## bare copper (111) vs. F- and NH-terminated amorphous Si3N4 (4.3 F and 4.3 NH per nm²), initial uptake of tetrakis(tert-butoxo)hafnium with no inhibitor, precursor partial pressure 10 Pa
transition-state theory on rev-vdW-DF2//r2SCAN+rVV10 (no better than guessing on published processes) results
remark: this method missed its lab check on sticking probabilities; first steps on ideal surfaces, not a film's selectivity; one patch of a glass that a learned potential made; the slab has a lower form; this approach missed its lab check on selectivity
log10 of the uptake rate on Cu(111) over that on fluorinated Si3N4 (150 °C): 0.5